{"compound": "H-passivated Ge(110)", "system": "reaction SiCl2(g) + H* → SiHCl2* (insertion in a surface bond) at a surface Ge atom, 1.36 nm² supercell", "method": "rev-vdW-DF2//r2SCAN+rVV10", "remark": "not checked against measurements", "transition-state energy relative to the adsorbed state [eV]": 0.72, "transition-state energy relative to the separated reactants [eV]": 0.13, "reverse barrier [eV]": 1.90}
{"compound": "Pd₂Be", "space_group": "I4/mmm, No. 139", "system": "single-crystalline, (001) top surface, in-plane current with I ⟂ [100], specularity parameter p = 0 at all surfaces", "method": "r2SCAN + a Boltzmann size-effect model", "remark": "not checked against measurements; its bulk resistivity comes from a calculation that missed its lab check", "line resistivity at 295 K (5 nm CD, aspect ratio 1) [micro-ohm cm]": 15.1, "line resistivity at 295 K (10 nm CD, aspect ratio 1) [micro-ohm cm]": 9.13, "line resistivity at 295 K (20 nm CD, aspect ratio 1) [micro-ohm cm]": 6.04}
{"compound": "the reaction (CH3)3CNH* + O* → (CH3)3CN* + OH* on Mo(110)", "method": "optB88-vdW//rev-vdW-DF2", "remark": "not checked against measurements", "ΔE of reaction with adsorbates at infinite separation [eV]": -0.01}
{"compound": "underdense amorphous InGaZnO₄ of density 4.75 g/cm³", "system": "O atom (bonded to 1 In and 2 Ga; 3.80 Å from the defect) at interstitial H (charge +1; as a hydroxyl; nearest metals Zn at 2.4 Å, Zn at 2.4 Å, Ga at 2.7 Å, In at 2.9 Å and Zn at 3.4 Å)", "method": "r2SCAN", "remark": "not checked against measurements; a learned potential made the glass; without the cell's charged background, about 0.2 eV higher per unit of positive charge; with the core hole its sign may differ", "initial-state O 1s binding energy relative to the average for oxygen in the defect-free film [eV]": 0.19, "O 1s BE shift (initial state only, same atom, defective minus pristine) [eV]": 0.06}
{"compound": "amorphous In-Ga-Zn-O (In:Ga:Zn = 5:1:3)", "system": "In atom (neighbours O at 2.10, 2.13, 2.16, 2.17 and 2.37 Å; nearest metal Zn at 3.14 Å; 4.16 Å from the defect) at an O vacancy (charge +1; the missing O was bonded to 3 In and 1 Zn; nearest metals Zn at 1.8 Å, In at 2.1 Å, In at 2.2 Å, In at 2.8 Å and Zn at 3.0 Å)", "method": "HSE06 on r2SCAN geometries", "remark": "a learned potential made the glass; it may ionize in a larger cell; this form is never the stable one in HSE06", "s-like net spin within the atom's PAW radius [electrons]": 0.006, "p-orbital spin population in the atom's PAW sphere [electrons]": 0.002, "d-projected spin population within the atomic PAW sphere [electrons]": 0.000}
{"compound": "bare Si(100)-p(2×2) buckled-dimer surface", "system": "etch step CH3Cl(g) → CH3 (on 1 Si) + Cl (on 1 Si) (CH3Cl breaking its C-Cl bond), 1.18 nm² supercell", "method": "rev-vdW-DF2//r2SCAN+rVV10", "remark": "not checked against measurements", "adsorption energy before reaction (negative if bound) [eV]": -0.59, "reaction energy from the separated reactants to the product [eV]": -3.02}
{"compound": "a-HfO₂ (6.7 OH/nm²)", "system": "reaction O-H* + Ru(EtCp)2 → O-Ru(EtCp)* + EtCpH (Ru(EtCp)2 = bis(ethylcyclopentadienyl)ruthenium) at a full inhibitor layer of acetic acid (bound by AcOH + OH* → C2H3O2* + H2O; 6.7 per nm²), less one molecule per cell,, 1.19 nm² supercell, gas pressure 10 Pa", "method": "transition-state theory on optB88-vdW//r2SCAN+rVV10", "remark": "not checked against measurements; a surface atom is drawn up, over an unknown barrier; an unconfirmed saddle; one patch of a glass that a learned potential made; with estimated vibrations", "Ea(from adsorbed state, 250 °C) in the Arrhenius rate law [eV]": 2.29, "log10 of the rate constant from the adsorbed state in s⁻¹ at 250 °C": -9.6, "log10 of the reaction probability per surface collision at 250 °C": -21.3}
{"compound": "substitutional N on the O site in amorphous Ga-Zn-O (Ga:Zn = 2:1)", "system": "O site originally coordinated by two Ga (1.83, 1.94 Å) and one Zn (2.09 Å), Fermi level at the CBM, referenced to ½N₂ and ½O₂", "method": "HISS", "remark": "a learned potential made the glass; not checked against measurements, and a related check on crystals missed; one site in one model; includes a lasting rearrangement of the glass", "formation energy of the defect in the +1 charge state [eV]": 7.46}